Mo₅Si₃ in I4/mcm, 0.2 atomic percent excess silicon
functional: r2SCAN + transition-state theory with r2SCAN vibrations
remark: this method missed its lab check on diffusion in compounds; a lower path may exist
Arrhenius activation energy at 300 °C of the net-transport (not tracer) diffusivity of Mo (along c): 2.60 eV
log10 of the net-transport (not tracer) diffusivity of Mo in cm²/s at 100 °C (along c): -38.1
log10 of the net-transport (not tracer) diffusivity of Mo in cm²/s at 300 °C (along c): -25.9
log10 of the net-transport (not tracer) diffusivity of Mo in cm²/s at 400 °C (along c): -22.5
prefactor of the net-transport (not tracer) diffusivity of Mo (along c): 0.001 cm²/s
activation volume of the net-transport (not tracer) diffusivity of Mo (along c): 0.53 atomic volumes

Al₈Mo₃ in C2/m, stoichiometric composition, β = 101°
functional: PBEsol + transition-state theory with r2SCAN vibrations
remark: the same calculation in r2SCAN missed its lab check on diffusion in compounds; a lower path may exist
Arrhenius activation energy at 300 °C of the net-transport (not tracer) diffusivity of Mo (along c): 5.01 eV
log10 of the net-transport (not tracer) diffusivity of Mo in cm²/s at 100 °C (along c): -67.8
log10 of the net-transport (not tracer) diffusivity of Mo in cm²/s at 300 °C (along c): -44.3
log10 of the net-transport (not tracer) diffusivity of Mo in cm²/s at 400 °C (along c): -37.7